Relaxed structures from a DFT study of a neutral Sb atom on Ge's site in clean Ge(111)-2×2 with adatoms

They can include metastable forms and reference structures, such as a clean host or a free molecule. Learned potentials proposed many of the starting structures, and made any amorphous part.

A slab (Ge122H12Sb, net moment 1 μB), relaxed in r2SCAN+rVV10 with the first 36 atoms held:
135
Lattice="13.8573 0 0 6.9286 12.0007 0 0 0 30" pbc="T T F"
H 4.619 0 6
H 11.548 0 6
H 1.155 2 6
H 8.083 2 6
H 4.619 4 6
H 11.548 4 6
H 8.083 6 6
H 15.012 6 6
H 4.619 8.001 6
H 11.548 8.001 6
H 8.083 10.001 6
H 15.012 10.001 6
Ge 4.619 0 7.54
Ge 11.548 0 7.54
Ge 1.155 2 7.54
Ge 8.083 2 7.54
Ge 4.619 4 7.54
Ge 11.548 4 7.54
Ge 8.083 6 7.54
Ge 15.012 6 7.54
Ge 4.619 8.001 7.54
Ge 11.548 8.001 7.54
Ge 8.083 10.001 7.54
Ge 15.012 10.001 7.54
Ge 0 0 8.357
Ge 6.929 0 8.357
Ge 3.464 2 8.357
Ge 10.393 2 8.357
Ge 6.929 4 8.357
Ge 13.857 4 8.357
Ge 3.464 6 8.357
Ge 10.393 6 8.357
Ge 6.929 8.001 8.357
Ge 13.857 8.001 8.357
Ge 10.393 10.001 8.357
Ge 17.322 10.001 8.357
Ge 0.005 0.009 10.792
Ge 3.453 2.001 10.792
Ge 10.394 2 10.805
Ge 6.932 4.009 10.793
Ge 13.859 3.993 10.791
Ge 10.384 6.002 10.791
Ge 17.32 6.002 10.805
Ge 6.933 7.994 10.792
Ge 13.862 8.009 10.793
Ge 10.394 10.004 10.804
Ge 17.313 9.998 10.791
Ge 13.862 11.992 10.791
Ge 2.309 0.002 11.63
Ge 5.774 1.998 11.557
Ge 12.705 2 11.631
Ge 9.238 4.002 11.625
Ge 16.162 4 11.626
Ge 5.775 6.001 11.629
Ge 12.702 6.001 11.563
Ge 9.239 8.002 11.622
Ge 16.166 8.001 11.633
Ge 5.775 10.002 11.562
Ge 12.705 10 11.631
Ge 16.168 11.995 11.623
Ge 5.768 1.993 13.982
Ge 12.707 6.002 13.988
Ge 5.773 9.999 13.987
Ge 2.304 0.008 14.089
Ge 12.714 1.998 14.09
Ge 9.245 4.008 14.084
Ge 16.151 3.996 14.082
Ge 5.774 6.01 14.088
Ge 9.241 8.004 14.078
Ge 16.162 8.006 14.092
Ge 12.713 10 14.09
Ge 16.169 11.981 14.079
Ge 8.055 1.994 14.824
Ge 4.631 3.97 14.833
Ge 4.634 0.024 14.863
Ge 11.572 4.028 14.862
Ge 8.086 6.006 14.915
Ge 14.978 6.002 14.872
Ge 11.567 7.97 14.863
Ge 18.49 8.035 14.87
Ge 8.049 10.001 14.862
Ge 18.496 11.971 14.862
Ge 1.158 1.999 14.953
Ge 15.012 9.997 14.954
Ge 4.659 0.078 17.318
Ge 8.061 1.881 17.27
Ge 4.517 3.93 17.273
Ge 11.606 4.083 17.316
Ge 14.924 6.004 17.322
Ge 11.609 7.934 17.318
Ge 18.513 8.071 17.319
Ge 7.998 10.01 17.317
Ge 18.531 11.902 17.317
Ge 15.001 2.002 17.43
Ge 8.153 6.128 17.383
Ge 15.019 9.983 17.431
Ge 10.395 9.999 17.745
Ge 10.445 1.989 17.757
Ge 17.297 6.031 17.825
Ge 0.006 0.004 18.278
Ge 3.436 1.975 18.313
Ge 13.867 3.999 18.295
Ge 10.423 6.009 18.296
Ge 6.916 8.031 18.309
Ge 13.864 8 18.295
Ge 17.317 9.994 18.296
Ge 13.849 11.957 18.298
Sb 6.929 4.006 18.353
Ge 10.34 2.008 20.148
Ge 10.378 10.003 20.137
Ge 3.464 5.982 20.209
Ge 6.843 0.13 20.805
Ge 3.595 2.033 20.819
Ge 13.8 4.146 20.795
Ge 10.558 6.012 20.802
Ge 13.8 7.85 20.795
Ge 6.828 8.122 20.815
Ge 17.47 9.969 20.797
Ge 20.686 11.855 20.777
Ge 6.815 3.889 21.067
Ge 9.292 0.075 21.313
Ge 12.592 2.008 21.278
Ge 9.279 8.097 21.312
Ge 12.59 9.981 21.298
Ge 9.279 11.914 21.301
Ge 9.305 3.91 21.366
Ge 16.226 4.126 21.422
Ge 16.231 7.875 21.394
Ge 5.598 6.035 21.467
Ge 12.709 5.997 22.035
Ge 19.621 10.002 22.034
Ge 5.721 1.923 22.092
Ge 10.434 1.976 22.745
Ge 10.389 10.005 22.732
Ge 17.27 6.028 22.984

A slab (Ge122H12Sb, net moment 1 μB), relaxed in r2SCAN+rVV10 with the first 36 atoms held:
135
Lattice="13.8573 0 0 6.9286 12.0007 0 0 0 30" pbc="T T F"
H 4.619 0 6
H 11.548 0 6
H 1.155 2 6
H 8.083 2 6
H 4.619 4 6
H 11.548 4 6
H 8.083 6 6
H 15.012 6 6
H 4.619 8.001 6
H 11.548 8.001 6
H 8.083 10.001 6
H 15.012 10.001 6
Ge 4.619 0 7.54
Ge 11.548 0 7.54
Ge 1.155 2 7.54
Ge 8.083 2 7.54
Ge 4.619 4 7.54
Ge 11.548 4 7.54
Ge 8.083 6 7.54
Ge 15.012 6 7.54
Ge 4.619 8.001 7.54
Ge 11.548 8.001 7.54
Ge 8.083 10.001 7.54
Ge 15.012 10.001 7.54
Ge 0 0 8.357
Ge 6.929 0 8.357
Ge 3.464 2 8.357
Ge 10.393 2 8.357
Ge 6.929 4 8.357
Ge 13.857 4 8.357
Ge 3.464 6 8.357
Ge 10.393 6 8.357
Ge 6.929 8.001 8.357
Ge 13.857 8.001 8.357
Ge 10.393 10.001 8.357
Ge 17.322 10.001 8.357
Ge 0.007 0.006 10.794
Ge 3.449 2 10.793
Ge 10.412 1.968 10.801
Ge 6.896 4.01 10.788
Ge 13.869 3.992 10.793
Ge 10.401 6.033 10.788
Ge 17.317 6.002 10.808
Ge 6.929 8 10.792
Ge 13.865 8.014 10.793
Ge 10.394 10.005 10.808
Ge 17.313 9.998 10.794
Ge 13.858 11.987 10.793
Ge 9.238 4 11.493
Ge 2.308 0.002 11.641
Ge 5.767 1.988 11.568
Ge 12.718 2.002 11.641
Ge 2.313 3.999 11.642
Ge 5.771 6.013 11.64
Ge 12.716 6 11.568
Ge 9.229 8.009 11.64
Ge 16.166 8.002 11.642
Ge 12.702 9.997 11.642
Ge 19.629 10.004 11.573
Ge 16.158 11.989 11.641
Ge 5.73 1.992 13.992
Ge 12.732 6.034 13.992
Ge 19.629 10.004 13.997
Ge 2.304 0.009 14.101
Ge 12.74 1.969 14.1
Sb 9.236 4.004 14.123
Ge 16.161 3.993 14.102
Ge 5.74 6.013 14.099
Ge 9.244 8.036 14.099
Ge 16.162 8.01 14.101
Ge 12.712 10.002 14.101
Ge 16.175 11.953 14.1
Ge 4.623 0.015 14.888
Ge 4.629 3.971 14.894
Ge 14.998 6.004 14.889
Ge 11.568 7.977 14.893
Ge 18.481 8.047 14.889
Ge 8.04 10.02 14.888
Ge 18.497 11.964 14.9
Ge 7.96 1.854 14.952
Ge 1.174 1.997 14.979
Ge 11.736 4.034 14.952
Ge 8.001 6.143 15.041
Ge 15.006 9.982 14.979
Ge 4.668 0.078 17.344
Ge 4.661 3.923 17.347
Ge 14.921 5.997 17.345
Ge 11.594 7.925 17.346
Ge 18.514 8.084 17.345
Ge 7.991 10.01 17.344
Ge 18.517 11.929 17.349
Ge 8.005 1.991 17.394
Ge 11.596 4.063 17.394
Ge 15.009 1.999 17.457
Ge 8.079 6.008 17.508
Ge 15.015 10.003 17.458
Ge 10.398 1.991 17.82
Ge 3.464 6.001 17.765
Ge 10.392 10.001 17.761
Ge 13.857 0.007 18.318
Ge 3.456 1.996 18.304
Ge 6.92 4.001 18.326
Ge 13.874 3.993 18.334
Ge 10.396 6.008 18.325
Ge 6.922 8.012 18.32
Ge 13.865 8.006 18.304
Ge 17.315 10.005 18.318
Ge 13.855 11.983 18.334
Ge 10.385 2.014 20.206
Ge 17.314 6.014 20.155
Ge 10.385 10.014 20.15
Ge 6.876 0.146 20.834
Ge 3.633 2.008 20.807
Ge 6.873 3.861 20.829
Ge 13.759 4.119 20.834
Ge 10.542 5.978 20.829
Ge 13.768 7.858 20.807
Ge 6.838 8.156 20.821
Ge 17.471 10.04 20.822
Ge 20.676 11.891 20.821
Ge 16.214 4.097 21.322
Ge 5.668 5.999 21.319
Ge 16.22 7.927 21.319
Ge 9.292 8.091 21.314
Ge 12.595 10.008 21.317
Ge 9.275 11.918 21.314
Ge 9.312 0.134 21.416
Ge 12.55 2.004 21.416
Ge 9.308 3.88 21.42
Ge 5.774 2.002 22.053
Ge 12.701 6.001 22.053
Ge 19.623 10.014 22.056
Ge 17.322 6.006 22.742
Ge 10.388 10.003 22.736
Ge 10.391 2.003 22.971

A slab (Ge122H12Sb, net moment 1 μB), relaxed in r2SCAN+rVV10 with the first 36 atoms held:
135
Lattice="13.8573 0 0 6.9286 12.0007 0 0 0 30" pbc="T T F"
H 4.619 0 6
H 11.548 0 6
H 1.155 2 6
H 8.083 2 6
H 4.619 4 6
H 11.548 4 6
H 8.083 6 6
H 15.012 6 6
H 4.619 8.001 6
H 11.548 8.001 6
H 8.083 10.001 6
H 15.012 10.001 6
Ge 4.619 0 7.54
Ge 11.548 0 7.54
Ge 1.155 2 7.54
Ge 8.083 2 7.54
Ge 4.619 4 7.54
Ge 11.548 4 7.54
Ge 8.083 6 7.54
Ge 15.012 6 7.54
Ge 4.619 8.001 7.54
Ge 11.548 8.001 7.54
Ge 8.083 10.001 7.54
Ge 15.012 10.001 7.54
Ge 0 0 8.357
Ge 6.929 0 8.357
Ge 3.464 2 8.357
Ge 10.393 2 8.357
Ge 6.929 4 8.357
Ge 13.857 4 8.357
Ge 3.464 6 8.357
Ge 10.393 6 8.357
Ge 6.929 8.001 8.357
Ge 13.857 8.001 8.357
Ge 10.393 10.001 8.357
Ge 17.322 10.001 8.357
Ge 13.858 0.009 10.793
Ge 3.416 2.002 10.787
Ge 10.401 2.001 10.807
Ge 6.951 4.042 10.787
Ge 13.858 3.994 10.795
Ge 10.385 6.004 10.793
Ge 17.317 6.008 10.807
Ge 6.933 7.997 10.795
Ge 13.863 8.006 10.794
Ge 10.388 9.994 10.807
Ge 17.314 9.998 10.794
Ge 13.881 11.96 10.786
Ge 5.775 1.999 11.411
Ge 9.251 0 11.64
Ge 12.71 2.001 11.643
Ge 9.25 4 11.639
Ge 16.161 4.012 11.643
Ge 5.766 6.011 11.643
Ge 12.701 6.001 11.573
Ge 9.234 7.995 11.643
Ge 16.164 8.006 11.645
Ge 5.774 10.002 11.573
Ge 12.696 9.99 11.64
Ge 9.233 11.99 11.639
Sb 5.772 2.003 14.006
Ge 12.704 6.001 13.997
Ge 5.773 9.999 13.997
Ge 12.712 2.001 14.102
Ge 9.264 4.041 14.098
Ge 16.12 4.007 14.103
Ge 5.791 6.044 14.103
Ge 9.233 7.993 14.103
Ge 16.164 8.006 14.104
Ge 12.724 9.957 14.099
Ge 9.19 11.999 14.098
Ge 16.193 11.96 14.099
Ge 11.585 4.033 14.889
Ge 14.963 6.016 14.897
Ge 11.557 7.951 14.89
Ge 18.487 8.051 14.897
Ge 8.036 9.984 14.89
Ge 18.515 11.967 14.889
Ge 8.209 1.999 14.95
Ge 15.007 2.001 14.984
Ge 4.555 4.111 14.964
Ge 8.085 6.006 14.984
Ge 15.017 9.992 14.984
Ge 11.486 11.892 14.951
Ge 11.601 4.081 17.344
Ge 14.934 6.001 17.347
Ge 11.6 7.918 17.345
Ge 4.658 8.069 17.347
Ge 7.987 9.994 17.345
Ge 18.522 11.913 17.344
Ge 4.654 0.069 17.393
Ge 8.006 2.005 17.393
Ge 4.65 3.946 17.402
Ge 15.007 2.004 17.46
Ge 8.083 6.007 17.46
Ge 15.019 9.989 17.46
Ge 10.415 1.998 17.777
Ge 17.313 6.015 17.839
Ge 10.384 9.981 17.781
Ge 0.005 0.003 18.306
Ge 3.446 2.003 18.331
Ge 6.935 4.018 18.331
Ge 13.864 4.001 18.319
Ge 10.388 5.998 18.306
Ge 6.925 7.994 18.319
Ge 13.864 7.998 18.319
Ge 17.32 9.994 18.319
Ge 13.869 11.981 18.314
Ge 10.389 2.012 20.163
Ge 17.314 6.014 20.222
Ge 10.384 10.009 20.166
Ge 6.844 0.145 20.817
Ge 3.613 2.036 20.834
Ge 6.822 3.89 20.834
Ge 13.809 4.15 20.822
Ge 10.563 6.006 20.808
Ge 13.804 7.857 20.822
Ge 6.824 8.117 20.823
Ge 17.473 9.974 20.822
Ge 20.697 11.856 20.808
Ge 9.299 0.086 21.318
Ge 12.605 2.01 21.321
Ge 9.281 3.915 21.325
Ge 9.278 8.09 21.324
Ge 12.597 9.991 21.322
Ge 9.29 11.921 21.329
Ge 16.24 4.133 21.426
Ge 5.622 6.004 21.426
Ge 16.234 7.883 21.432
Ge 12.707 6.001 22.05
Ge 5.771 9.996 22.05
Ge 5.772 2.003 22.053
Ge 10.4 2.001 22.747
Ge 10.389 9.995 22.751
Ge 17.317 6.007 22.983
